Within r²SCAN+rVV10, the reaction O-H* + Zr(NMe2)4 → O-Zr(NMe2)3* + HNMe2 (first ligand exchange) on non-crystalline InGaZnO4 bearing 6.9 surface OH groups per nm² (1.16 nm² surface cell) (remark: not checked against measurements; one patch of a glass that a learned potential made) is found to have a ΔE from infinitely separated reactants to infinitely separated products of -1.86 eV, a reaction energy at the best site found, after byproduct desorption and relative to the separated reactants of -2.52 eV, a reaction energy from isolated reactants to adsorbed products (before desorption) of -3.01 eV and a desorption energy E_des of the gaseous product of 1.15 eV.
the SiH3SiH2SiH2–H bond-breaking step Si3H8* → SiH3SiH2SiH2* + H* on Ni-terminated δ-Ni2Si(100) (b < a < c) with 13.4 Si nm⁻² preadsorbed (1.05 nm² surface supercell) was studied in RPBE//rev-vdW-DF2 (remark: not checked against measurements; the surface itself rearranges), where its energy change of the surface reaction, each species adsorbed on its own equals -1.39 eV.
The etch step *TaCl2 + *Cl → TaCl3(g) (the Ta is an adatom, and takes Cl from the terrace) on Ta(110) + 0.8 Cl nm⁻² (terrace) (surface unit cell of 1.23 nm²) was studied in r²SCAN+rVV10 (remark: not checked against measurements), where its reaction energy including product desorption equals 5.76 eV, its reaction energy with the product kept adsorbed in its lowest-energy geometry found equals 0.24 eV and its desorption energy of the gas-phase product from its most stable adsorbed configuration found equals 5.51 eV.
Within r²SCAN+rVV10, the reaction Hf-O + HBr → Hf-Br + H-O of one molecule with one Hf-O bond in amorphous Hf2Si2O5N2 (at one 2.09 Å bond picked as typical, with the attacked Hf bonded to 5 O and 2 N, and the leaving O to 3 Hf at angles of 99° and 132° to the bond) (remark: this method missed its lab check on reaction energies; a learned potential made the glass; other bonds change too; the search is unsure in glasses with a metal; the molecule splits at another bond first; the attacked bond doesn't fully break) is found to have a reaction energy relative to the gas-phase molecule and the pristine glass (negative = exothermic) of 1.75 eV.
the reaction COOH* → CO2* + H* on Si/Ti-terminated C54-TiSi2(131) (axes a < b < c) was studied in rev-vdW-DF2 (remark: not checked against measurements), where its energy change of the surface reaction, each species adsorbed on its own equals -0.57 eV.
Within rev-vdW-DF2, the decomposition of CH3CHCH* into CH3CCH* and H* over Ni/Si-terminated NiSi(010) (lattice constants ordered b < a < c) (remark: not checked against measurements) is found to have an energy change of the surface reaction, each species adsorbed on its own of -0.14 eV.
HI* + O* → OH* + I* on Mo(110) predosed to 10.7 O per nm² (1.12 nm² surface supercell) was studied in RPBE//rev-vdW-DF2 (remark: not checked against measurements; the layer has a lower arrangement that the search missed), where its energy change of the surface reaction, each species adsorbed on its own equals -0.97 eV.
SiCl2N(CH3)2* dissociation to SiClN(CH3)2* + Cl* on the CoSi2(110) surface exposing both Co and Si was studied in rev-vdW-DF2 (remark: not checked against measurements), where its energy change of the surface reaction, each species adsorbed on its own equals 0.14 eV.
Within optB88-vdW//rev-vdW-DF2, CH2CCH2O(a) → CH2CCH2(a) + O(a) on the Co(0001) facet (remark: not checked against measurements; the program warned about an electronic state) is found to have an energy change of the surface reaction, each species adsorbed on its own of -0.61 eV.
Within RPBE//rev-vdW-DF2, dissociation of adsorbed H2 into 2 adsorbed H atoms on Rh(100) (remark: not checked against measurements) is found to have an energy change of the surface reaction, each species adsorbed on its own of -0.80 eV.
The reaction B-O + HCl → B-Cl + H-O of one molecule with one B-O bond in borosilicate glass with four B to 15 Si (modelled as Si30B8O72) (at one 1.36 Å bond picked as typical, with the attacked B bonded to 3 O, and the leaving O to 1 B and 1 Si at an angle of 143° to the bond) was studied in PBE0-D3(BJ) on r²SCAN+rVV10 geometries (remark: the same calculation in r2SCAN+rVV10 missed its lab check on reaction energies; the glass is a bond-switching model), where its reaction energy relative to the gas-phase molecule and the pristine glass (negative = exothermic) equals 0.68 eV.
Within rev-vdW-DF2, the reaction Si2H6* → 2 SiH3* on Si-terminated PtSi(011) (axes b < a < c) precovered with 3.8 CH3 per nm² (1.58 nm² surface supercell) (remark: not checked against measurements) is found to have an energy change of the surface reaction, each species adsorbed on its own of -1.41 eV.
Within r²SCAN+rVV10//rev-vdW-DF2, the elementary step Si3H8* → SiH3SiH2SiH2* + H* on tetragonal MoSi2(112) (Si termination) with C6H6 pre-adsorbed at 1.8 per nm² (1.65 nm² surface supercell) (remark: not checked against measurements; an adsorbed state may be short-lived) is found to have an energy change of the surface reaction, each species adsorbed on its own of -0.74 eV.
Within RPBE//rev-vdW-DF2, the reaction Hf(NH2)Cp2Cl* → HfCp2Cl* + NH2* on Hf/N-terminated HfN(100) (remark: this method puts whole depositions too far uphill) is found to have an energy change of the surface reaction, each species adsorbed on its own of 0.45 eV.
The etch step (*C)3Si• + SF4(g) → (*C)3SiF + SF3(g) (the dangling bond taking F from SF4) on 4H-SiC(0001):H (1 H per top Si) (0.98 nm² supercell) was studied in RPBE//r²SCAN+rVV10 (remark: not checked against measurements; a structure isn't fully relaxed; on the hexagonally stacked one of this polytype's two terraces), where its relative energy of the separated products (separated reactants = 0) equals -2.41 eV and its desorption energy of the gas-phase product equals -0.09 eV.
Within HSE06-D3(BJ)//r²SCAN+rVV10 with a CCSD(T) cluster correction, the reaction O-AlCl2* + N2H4 → O-AlCl(NHNH2)* + HCl (co-reactant's ligand exchange; following O-H* + AlCl3 → O-AlCl2* + HCl; the grafted Al is bonded to one O and one OH of the surface) on α-cristobalite SiO2(101) with a single-silanol density of 4.9 nm⁻² (1.63 nm² surface cell) (remark: not checked against measurements) is found to have a ΔE from infinitely separated reactants to infinitely separated products of 0.63 eV.
Within PBE0-D3(BJ) on r²SCAN+rVV10 geometries, the reaction Al-O + H2S → Al-SH + H-O of one molecule with one Al-O bond in a-LaAlO3 (at one 1.8 Å bond picked for a low transition state and for a low product, with the attacked Al bonded to 4 O, and the leaving O to 1 Al and 2 La at angles of 105° and 107° to the bond) (remark: the same calculation in r2SCAN+rVV10 missed its lab check on reaction energies; a learned potential made the glass; other bonds change too; the search is unsure in glasses with a metal; the molecule falls apart with no barrier; the attacked bond doesn't fully break; includes a lasting rearrangement of the glass) is found to have a reaction energy relative to the gas-phase molecule and the pristine glass (negative = exothermic) of -0.26 eV.
Within RPBE//rev-vdW-DF2, Al(N(CH3)2)2(Me-amd)* → Al(N(CH3)2)2* + Me-amd* on the Al/Ru-terminated RuAl(110) surface (Me-amd: N,N'-dimethylacetamidinate) (remark: this method puts whole depositions too far uphill) is found to have an energy change of the surface reaction, each species adsorbed on its own of -0.44 eV.
The etch step (*Ge)2(*GeF)GeF + H(g) → (*Ge)2GeHF + *GeF• (H• breaking the Ge-Ge dimer bond) on (100) germanium with a 2×1 dimer reconstruction and every dimer atom singly F-terminated (1.28 nm² supercell) was studied in r²SCAN+rVV10 (remark: not checked against measurements), where its product energy relative to the separated reactants equals -1.97 eV.
The reaction Si-O + HBr → Si-Br + H-O of one molecule with one Si-O bond in silicon oxycarbide (amorphous, 9 at% C, 0 at% H, model formula Si42C10O64) (lowest identified by screening such bonds) was studied in rev-vdW-DF2 on r²SCAN+rVV10 geometries (remark: the same calculation in r2SCAN+rVV10 missed its lab check on reaction energies; the glass is a bond-switching model), where its reaction energy relative to the gas-phase molecule and the pristine glass (negative = exothermic) equals -0.72 eV.
Within optB88-vdW//rev-vdW-DF2, CH2CCHC* dissociation into CH2C* and CHC* on C-precovered Ir(111) (3.9 C/nm²) (1.03 nm² surface supercell) (remark: not checked against measurements; the layer rearranges into a higher form than its reference, and a lower one may exist; the search may have missed a lower arrangement of the layer) is found to have an energy change of the surface reaction, each species adsorbed on its own of 0.62 eV.
Within rev-vdW-DF2, splitting of Pt(CH3)(CO)2* into co-products Pt(CO)2* and CH3* on the (111) face of platinum (remark: this method puts whole depositions too far uphill; a ligand is bound by another atom than usual) is found to have an energy change of the surface reaction, each species adsorbed on its own of -0.15 eV.
Within r²SCAN+rVV10//rev-vdW-DF2, the formation of Al(N(CH3)2)Cl* and Cl* from Al(N(CH3)2)Cl2* on the Ni2Al3(10-11) surface terminated by aluminum (remark: this method puts whole depositions too far uphill) is found to have an energy change of the surface reaction, each species adsorbed on its own of -0.01 eV.
bond cleavage in SiClN(CH3)2* to yield N(CH3)2* and SiCl* on the Si-terminated HfSi(210) slab (bulk cell with b < c < a) was studied in r²SCAN+rVV10//rev-vdW-DF2 (remark: not checked against measurements), where its energy change of the surface reaction, each species adsorbed on its own equals 0.64 eV.